Computed values

wurtzite aluminum nitride, (Y<sub>Al</sub> + Li<sub>Al</sub>) complex, charge -1, spin 1/2, about Cs symmetry, nucleus: N with 4 Al at 1.89 to 1.91 Å, 2.95 Å from the atom with the most spin, mean of 2 alike | HSE06 | isotropic ¹⁴N hfcc 2.89 MHz | axial part b of the ¹⁴N hyperfine interaction (A∥ = a<sub>iso</sub> + 2b) 1.73 MHz | e²Qq/h (¹⁴N) -0.16 MHz | asymmetry parameter of the electric-field-gradient (EFG) tensor 0.46 | N↑ − N↓ in the atom's Voronoi cell 0.029 electrons | s-orbital spin population in the atom's PAW sphere 0.001 electrons
H-terminated Ge(111) (one H per surface Ge atom), etch step (*Ge)GeF3 → *GeF + GeF2(g) (GeF2 leaving; once the site has reacted with 2 HF), 1.25 nm² cell | HSE06-D3(BJ)//r²SCAN+rVV10 (remark: its k-points omit Γ, so the gap may be too wide; may include the relief of strain in an etched pit) | computed thin-slab E<sub>gap</sub> incl. surface states after reaction and desorption of any volatile product 1.93 eV | highest occupied eigenvalue of the reacted slab, referenced to the vacuum level, with no gas-phase products present -5.06 eV | E<sub>LUMO</sub> of the reacted slab (E<sub>vac</sub> = 0, any gas product removed) -3.13 eV
hafnium carbide (HfC) [Fm-3m, No. 225], point defect La<sub>Hf</sub> | optB86b-vdW on r²SCAN geometries (remark: not checked against measurements) | dissolution energy of La with elemental bulk La and Hf as reference states 4.93 eV
ruthenium(IV) oxide (RuO<sub>2</sub>) [P4<sub>2</sub>/mnm, No. 136], rutile-type structure, in shear on (001) along [010], other stresses relaxed | RPBE | shear stress based on instantaneous area at a shear strain γ of 21% 22.2 GPa | shear stress based on instantaneous area at a shear strain γ of 24.5% 25.3 GPa | shear stress based on instantaneous area at a shear strain γ of 28% 28.3 GPa | shear stress based on instantaneous area at a shear strain γ of 31.5% 30.9 GPa | shear stress based on instantaneous area at a shear strain γ of 35% 32.5 GPa | shear stress based on instantaneous area at a shear strain γ of 36% 32.6 GPa